transition-state theory on r²SCAN+rVV10 gives the reaction O-H* + MoO2Cl2 → O-MoO2Cl* + HCl at a full inhibitor layer of butanoic acid (bound by nPrCOOH + OH* → C4H7O2* + H2O; 4.5 per nm²) on amorphous Al2O3 surface with an OH density of 7.2 nm⁻² (1.11 nm² periodic slab, gas held at 10 Pa) (remark: not checked against measurements; from a constrained structure, not a true saddle; one patch of a glass that a learned potential made; the constraint may raise the top; the slab has a lower form; the true top may be higher; with estimated vibrations) a log10 of the net turnover frequency in s⁻¹ at 250 °C, neglecting competing reactions of -17.5, a log10 of the net turnover frequency in s⁻¹ at 400 °C, neglecting competing reactions of -13.7 and a log10 of the net turnover frequency in s⁻¹ at 550 °C, neglecting competing reactions of -11.2.